First-principles data

transition-state theory on rev-vdW-DF2//r2SCAN+rVV10 gives the reaction O-H* + Si(NCO)4 → O-Si(NCO)3* + HNCO on methylated amorphous SiO2 (a model of SiOCH), with 2.8 Si-CH3 and 1.4 OH per nm² (1.45 nm² cell, gas at 10 Pa) (remark: not checked against measurements; one patch of a glass that a learned potential made; the slab may have a lower form) a Arrhenius activation energy of desorption of the gaseous product (250 °C) of 0.31 eV and a log10 of the rate constant of desorption of the gaseous product in s⁻¹ (250 °C) of 12.3.